crystal & symmetry & expt. & theory & result \\
\hline
monoclinic Sc$_2$TcO$_5$ & C2/m & - & DFT-r2SCAN & crystal density 4.75 g cm⁻³; E$_{coh}$ per atom 6.53 eV atom⁻¹ \\
hexagonal KOs$_2$O$_6$ & P6$_3$/mmc & - & DFT-PBE & crystal density 6.57 g cm⁻³; energy relative to the most stable decomposition products 83 meV/atom; E$_{coh}$ per atom 5.20 eV atom⁻¹; N(E$_F$) 0.42 per eV per atom \\
hexagonal CsI (cesium iodide) & P6$_3$/mmc & CsI (CsCl type, Pm-3m): density = 4.51 g/cm³; CsI (bcc, Pm-3m): cohesive energy = 2.67 eV per atom & DFT-PBE & crystal density 2.88 g cm⁻³; E$_{coh}$ per atom 2.55 eV atom⁻¹ \\
hexagonal VF$_3$ (vanadium(III) fluoride) & P6/mmm & VF3 (R-3c): density = 3.363 g/cm³ (292 K) & DFT-r2SCAN & crystal density 2.89 g cm⁻³ \\